Calculations on CdHgSeTe (Pmm2) with GGA-PBE yield a lattice constant a of 4.558 Å, a lattice constant b of 4.564 Å and a lattice constant c of 6.419 Å.
With PBE+D3(BJ), we obtain for Li4Cl3I (R-3m, #166) a volume of 18.4 Å³ per atom.
With GGA-PBEsol, we obtain for the (10-10) facet of Sc2In (P6_3/mmc, #194) (12.9 Å film) a surface energy of 1.42 J/m².
Calculations on the (11-20) facet of SnSiGe2 (R3m, #160) (6.3 Å film, hydrogen-capped) with LDA (remark: doubtful: it includes the strain energy of another functional's geometry) yield a surface energy relative to the bulk and H2 molecules of 0.097 J/m².
Calculations on a sheet of WMoTe4 (Cm) (2 layers) with rVV10 yield a mean distance to the nearest neighbour of 2.765 Å, a height between the outermost atoms of 10.80 Å and a mean spacing of the layers of 7.142 Å.
Calculations on the (11-20) facet of InGaN2 (R3m, #160) (8.5 Å film) with HSE06@PBE yield an electron affinity of 4.63 eV.
Calculations on the (10-10) facet of ScAgGe (P-62m, #189) (3.9 Å film) with PET-OMat-S (machine-learned potential) yield a surface energy of 1.19 J/m².
With LDA, we obtain for the neutral point defect V_{Al} (next to 4 As) in Al5PAs4 (I-4, #82) (30-atom cell) (remark: doubtful: the moment doesn't fit the electron count, so bands are partly filled on this k-mesh) a net spin moment of the cell of 1.296 μB and a largest spin moment on one atom of 0.202 μB.
With rev-vdW-DF2, we obtain for a two-dimensional structure of BiSb3Se6 an electron affinity of 5.17 eV.
With PBEsol+D3, we obtain for Be6P2BiAs (Fmm2, #42) (remark: doubtful: it includes the strain energy of another functional's geometry) an energy of mixing from Be3PAs and Be3PBi in the Pmm2 structure of -4.349 meV/atom.
With LDA, we obtain for α-ZrNI (Pmmn) a volume of 23.0 Å³ per atom.
Calculations on a two-dimensional structure of Bi2OS2 (P4/nmm, #129) (2 layers) with PBE+D3(BJ) yield an ionization potential of 5.02 eV.